Simulation summary

compound; space group; method; result; measured
Na2LuBiS4; #119; r²SCAN+rVV10; "mass density 5.28 g/cm³; ΔE vs. competing phases 43 meV/atom; atomization energy per atom 4.17 eV/atom"; -
YZnAlSi2; #156; r2SCAN; "mass density 3.98 g/cm³; atomization energy per atom 4.12 eV/atom; DOS at EF 0.18 per eV per atom"; -
manganese trifluoride (MnF3); #15; r²SCAN+U; mass density 3.67 g/cm³; density 3.701 g/cm³ (monoclinic, VF3 type, powder, 291 K, X-ray diffraction)
SrRu2P2; #139; r²SCAN+rVV10; "mass density 6.45 g/cm³; ΔE vs. competing phases -203 meV/atom; atomization energy per atom 5.51 eV/atom; DOS at EF 0.30 per eV per atom"; -
Mo2C; Pnnm; PBE; "mass density 9.03 g/cm³; ΔE vs. competing phases -57 meV/atom; atomization energy per atom 6.97 eV/atom; DOS at EF 0.59 per eV per atom"; "Mo2C (hexagonal close-packed, P63/mmc): density 9.18 g/cm³; Mo2C (β, hexagonal, P63/mmc): cohesive energy 7.18 eV per atom (atomization energy from thermochemical data at 298 K)"
Li5Sn; #71; PBEsol; "mass density 2.47 g/cm³; DOS at EF 0.36 per eV per atom"; -
KAg2P3; C2/c; r²SCAN+rVV10; "mass density 4.56 g/cm³; atomization energy per atom 3.16 eV/atom"; -
LaZrAs4; #31; r2SCAN; "mass density 6.64 g/cm³; ΔE vs. competing phases 87 meV/atom; atomization energy per atom 4.53 eV/atom; DOS at EF 0.46 per eV per atom"; -
sodium yttrium bromide (Na3YBr6); #162; PBE; "mass density 3.02 g/cm³; ΔE vs. competing phases 0 meV/atom; atomization energy per atom 3.29 eV/atom"; -
Ba3Zr2Os2O12; #115; r2SCAN; "mass density 7.22 g/cm³; ΔE vs. competing phases 23 meV/atom; atomization energy per atom 6.25 eV/atom"; -
SrHf2O4F2; #71; r²SCAN+rVV10; "mass density 8.24 g/cm³; atomization energy per atom 6.95 eV/atom"; -
Li6Mn3Sn5O16; #7; r²SCAN+U; "mass density 5.07 g/cm³; ΔE vs. competing phases 42 meV/atom"; -
caesium hexafluorogermanate (Cs2GeF6); #225; r²SCAN+rVV10; "mass density 4.33 g/cm³; ΔE vs. competing phases -58 meV/atom; atomization energy per atom 4.28 eV/atom"; density 4.1 g/cm³ (298 K)
barium metaantimonate (BaSb2O6); #162; r2SCAN; "mass density 5.54 g/cm³; ΔE vs. competing phases -156 meV/atom; atomization energy per atom 4.73 eV/atom"; -
Ag2Se; Pnma; r²SCAN+rVV10; "mass density 8.18 g/cm³; ΔE vs. competing phases 12 meV/atom; atomization energy per atom 3.13 eV/atom"; "Ag2Se (P212121): cohesive energy 2.91 eV per atom (heats of formation); Ag2Se (α, orthorhombic, P212121): density 8.24 g/cm³ (X-ray)"
AgYTe2; #164; r²SCAN+rVV10; "mass density 6.62 g/cm³; ΔE vs. competing phases 6 meV/atom; atomization energy per atom 4.21 eV/atom"; AgYTe2 (trigonal, CuScS2 type, P3m1): density 6.6 g/cm³ (X-ray)
SrPbMnO4; #127; r²SCAN+rVV10; "mass density 7.62 g/cm³; ΔE vs. competing phases 81 meV/atom; atomization energy per atom 5.06 eV/atom; DOS at EF 0.01 per eV per atom"; -
olivine iron(III) phosphate; #62; r²SCAN+U; "mass density 3.77 g/cm³; ΔE vs. competing phases 9 meV/atom"; density 3.75 g/cm³ (η, crystal structure)
Sr2SbI; I41/amd; r²SCAN+rVV10; "mass density 4.56 g/cm³; ΔE vs. competing phases 12 meV/atom; atomization energy per atom 3.61 eV/atom"; -
Sr2TiReO6; Fm-3m; r²SCAN+U; "mass density 6.84 g/cm³; DOS at EF 0.08 per eV per atom"; -
cesium hexabromoplatinate(IV) (Cs2PtBr6); #164; r²SCAN+rVV10; "mass density 5.24 g/cm³; ΔE vs. competing phases 49 meV/atom; atomization energy per atom 3.03 eV/atom"; -
lutetium hydride oxide (LuHO); #216; r²SCAN+rVV10; "mass density 9.46 g/cm³; ΔE vs. competing phases -22 meV/atom; atomization energy per atom 5.77 eV/atom"; -
KGaO2; I-42d; r2SCAN; "mass density 3.88 g/cm³; ΔE vs. competing phases -139 meV/atom; atomization energy per atom 4.39 eV/atom"; KGaO2 (Pbca): density 3.78 g/cm³
Co3Zn; Pm-3m; r2SCAN; "mass density 8.80 g/cm³; ΔE vs. competing phases 94 meV/atom; atomization energy per atom 3.85 eV/atom; DOS at EF 0.93 per eV per atom"; -